| Crystal | Space group | Theory | Lowest Γ-point phonon frequency excluding acoustic modes (imaginary reported as negative) [1/cm] |
|---|---|---|---|
| orthorhombic Au1 Cu1 Sn2 | Pnnm | PET-OMat-S (machine-learned potential) | 50.74 |
| trigonal Ag1 Al1 Cu1 | P3m1 | PET-MAD-S 1.6 (machine-learned potential) | 78.67 |
| Zn2PBr | R3m | PET-OMat-S+D3(BJ) (machine-learned potential) | 46.07 |
| orthorhombic In2 S1 Te1 | Pmn2$_1$ | DFT (PBE) | 32.27 |
| monoclinic Ag1 Al1 Se1 Te1 | Cc | PET-OMat-S (machine-learned potential) | 27.94 |
| trigonal Lu1 Ni3 Sb3 Y2 | P3m1 | DFT (PBE) | 75.82 |
| cubic Co1 Cr1 Fe1 Zn1 | F$\bar{4}$3m | MACE-MPA-0 (machine-learned potential) | 119.4 |
| tetragonal Co1 Ni1 Si6 Ti1 | I4mm | DFT-LDA | 157.4 |
| KO4Br | I41/a | SevenNet-l3i5 (machine-learned potential) | 64.27 |
| Re2RuPtSi2 | Pmn21 | SevenNet-0 (machine-learned potential) | 43.11 |
| rhombohedral Ga1 Mg1 O4 Sc1 | R3m | SevenNet-0 (machine-learned potential) | 116.0 |
| orthorhombic C3 Hf2 Ti1 | Immm | SevenNet-l3i5 (machine-learned potential) | 131.4 |